First-principles data

- Lu3LaO6 [Pmn2_1], under biaxial strain of +2% in the (100) plane, other dimensions fixed: PBEsol (remark: without LO-TO splitting) highest optical phonon frequency at Γ 566 1/cm
- RbLiGa2S4 [I-4], +1% biaxial strain in the (100) plane: DD-RSH-CAM computed energy gap 4.29 eV
- Cu2LaSrP2 [P-3m1], with the lattice vectors of SrLaPt2P2: r2SCAN D(E) averaged from about 0.2 eV below to about 0.2 eV above EF 0.331 states/eV per atom, ħω_p (directional average) 2.453 eV, intraband plasma frequency ωp (E ∥ ab) 2.950 eV, c-axis Drude plasma frequency 0.804 eV, bulk resistivity × MFP, directional mean 30.15 10⁻¹⁶ Ω m², resistivity–mean free path product in the basal plane 21.14 10⁻¹⁶ Ω m²
- Hg3SSe2 [Cc]: PBEsol polycrystalline shear modulus in the Voigt-Reuss-Hill approximation 14.68 GPa, E_Hill 40.41 GPa, highest zone-center phonon frequency of the computed cell 258.7 1/cm, Hill-averaged Poisson ratio 0.376, polycrystalline longitudinal elastic wave velocity vl 3.050 km s⁻¹, transverse acoustic velocity vT in polycrystalline form 1.361 km s⁻¹
- Zr3Au [P4/mmm]: PBEsol elastic modulus C13 107.0 GPa, elastic modulus C33 146.8 GPa, elastic modulus C44 73.96 GPa, Hill-averaged Poisson ratio 0.328, polycrystalline longitudinal elastic wave velocity vl 4.412 km s⁻¹, transverse acoustic velocity vT in polycrystalline form 2.233 km s⁻¹
- Zn7CaO8 [P3m1], under biaxial strain of +1.5% in the (10-10) plane: PBEsol strain energy per atom 2.696 meV atom⁻¹, average of the two in-plane principal stresses (tension taken as positive) 2.360 GPa
- Zn2NiCoZr2Sc2 [I4mm], at 8 GPa: PET-OMat-S (machine-learned potential) (remark: without LO-TO splitting) highest optical phonon frequency at Γ 276 1/cm
- SnRbAs [R3m]: PET-MAD-S 1.6 (machine-learned potential) volume 33.6 A^3/atom
- Ti4Ga3 [P6/mmm]: HSE06 computed energy gap 0.00 eV
- PbLi2GeCl6 [R3]: LDA harmonic mean of the directional hole effective masses 2.847 m0
- Mg2Ca2Sr2AsP3 [Cm], under +2.25% shear between [001] and [010]: BEEF-vdW strain energy per atom 1.442 meV atom⁻¹, shearing stress 0.799 GPa
- Zn4AuTa [P6/mmm]: PBEsol elastic modulus C33 238.6 GPa, elastic modulus C44 26.18 GPa, ħω_p (directional average) 4.964 eV, c-axis Drude plasma frequency 5.961 eV, bulk resistivity × MFP, directional mean 12.71 10⁻¹⁶ Ω m², resistivity–mean free path product in the basal plane 16.33 10⁻¹⁶ Ω m²
- LiIrSe2 [P-3m1]: LDA elastic modulus C13 39.85 GPa, elastic modulus C33 73.00 GPa, elastic modulus C44 37.39 GPa, Hill-averaged Poisson ratio 0.246, polycrystalline longitudinal elastic wave velocity vl 3.889 km s⁻¹, transverse acoustic velocity vT in polycrystalline form 2.257 km s⁻¹
- Ca2N2S [C2/c], uniaxial [010] strain of +1.6%: HSE06 (remark: doubtful) computed energy gap 0.21 eV
- Al2WTi3 [P4/mmm]: BLYP volume 16.8 A^3/atom
- SnGePAs [R3m]: r2SCAN volume 25.0 A^3/atom